DFT results

1. SnAu2Sr2 (Immm, no. 71): r²SCAN NN Au–Au separation 2.81 Å, nearest-neighbour Au–Sn distance 2.96 Å, nearest-neighbour Sr–Au distance 3.25 Å
2. C4H10CaN2O10 (C2/c, no. 15): r2SCAN+rVV10 elastic stiffness constant C11 51.7 GPa, elastic stiffness constant C12 29.0 GPa, elastic stiffness constant C13 23.0 GPa, elastic stiffness constant C22 49.2 GPa, elastic stiffness constant C23 23.3 GPa, elastic stiffness constant C33 38.4 GPa
3. AuSrF6 (C2/m, no. 12): HSE06 theoretical band gap 2.23 eV
4. C5H10ErNO8 (P2_1, no. 4): r2SCAN+rVV10 electron effective mass along a direction 2° from [100] 4.5 m_e, me* along b 8.5 m_e, electron effective mass at 2° from the normal to the ab plane 22 m_e
5. Mn22GeC6 (P-1, no. 2): r²SCAN unscreened plasma frequency 1.08 eV, rms band velocity at the Fermi level 0.89 ×10⁵ m/s, bulk resistivity × electron mean free path 40.1 ×10⁻¹⁶ Ω m², smallest intraband plasma frequency 0.90 eV, maximum plasma frequency 1.19 eV, ρλ along the most favorable axis 33.4 ×10⁻¹⁶ Ω m²
6. La6P2TeSe3 (C2/m): r2SCAN+rVV10 B0 72 GPa
7. C2H10Cl4N2Zn (P2_12_12_1, no. 19): r2SCAN+rVV10 number of electrons in occupied 2p states per C atom 2.9, VBM-referenced center of mass of the occupied C 2p partial DOS -4.93 eV, number of electrons in occupied 3p states per Cl atom 5.7, VBM-referenced center of mass of the occupied Cl 3p partial DOS -0.94 eV
8. Pb2AgBr5 (C2/c, no. 15): r2SCAN shifted to the HSE06 gap + spin-orbit coupling static refractive index n(0) 2.38, high-frequency relative permittivity 5.68, refractive index at a wavelength of 589 nm 2.56, optical birefringence (λ → ∞) 0.085, 589 nm birefringence 0.121, direct absorption edge (α = 1 μm⁻¹) 2.60 eV